4H-SiC, Re incorporated on the Si sublattice (Re$_\text{Si}$), 4H polytype, charge +1, spin 1, on the quasi-cubic site of Si, about C3v symmetry, nucleus: C with 3 Si at 1.89 to 1.91 Å and 1 Re at 1.97 Å, 1.97 Å from the atom with the most spin, mean of 3 alike
functional: HSE06
smallest-magnitude principal value of the ¹³C hyperfine tensor: -11.2 MHz
¹³C hyperfine principal value A$_2$ (intermediate in magnitude): -12.3 MHz
largest-magnitude principal value of the ¹³C hyperfine tensor: -14.9 MHz
core spin-polarisation contribution to the ¹³C Fermi contact term: 0.08 MHz

diamond (C), O–Al complex (O$_\text{C}$–Al$_\text{C}$), charge 0, spin 1/2, about Cs symmetry, nucleus: C with 4 C at 1.53 to 1.55 Å, 2.32 Å from the atom with the most spin, mean of 2 alike
functional: HSE06
smallest-magnitude principal value of the ¹³C hyperfine tensor: 37.4 MHz
¹³C hyperfine principal value A$_2$ (intermediate in magnitude): 37.7 MHz
largest-magnitude principal value of the ¹³C hyperfine tensor: 52.7 MHz
core spin-polarisation contribution to the ¹³C Fermi contact term: -4.28 MHz